compound, method, result
Fm-3m Xe(111) on Pmn21 Cu3PSe4(010), r2SCAN+rVV10 with HSE06 band edges, VBM of Xe relative to Cu3PSe4 -2.84 eV; CBM of Xe relative to Cu3PSe4 3.06 eV
ThO2(110) [Fm-3m] grown on AlP(110) [F-43m], r2SCAN+rVV10 with HSE06 band edges, VBM of ThO2 relative to AlP -3.05 eV; CBM of ThO2 relative to AlP 0.715 eV